DFT results

- (001)-oriented monoclinic P21/c Hf0.5Zr0.5O2 between two N-ended TiN(111) electrodes, short-circuited, 8 cation planes thick, ordered alloy, clamped to the polar phase's lattice, twofold axis a along the polar phase's long axis, rock-salt TiN strained to fit the film, abrupt single-domain model: LDA on r²SCAN+rVV10 geometries (remark: not checked against measurements; an electrode reconstructed; an electrode reconstructed in the reference capacitor) change in the capacitor's total energy on going from the polar film to this phase 29 meV per formula unit, two-interface and field contribution to the energy versus the polar capacitor 0.68 J/m^2